crystal, symmetry, case, theory, remark, highest zone-center phonon [cm⁻¹]
Ru-Ir-Ga compound RuIrGa2, #225, -, PET-OMAD-S (machine-learned potential), without LO-TO splitting, 214
alpha-SnS, -, external pressure of 1 GPa, DFT-PBEsol, without LO-TO splitting, 276
NiAs-type SnCu, -, ε_biax = -1.2% in the (10-10) plane, DFT-r2SCAN, without LO-TO splitting, 244
Ni-In-Cu compound NiInCu2, #119, -, MACE-MPA-0 (machine-learned potential), without LO-TO splitting, 210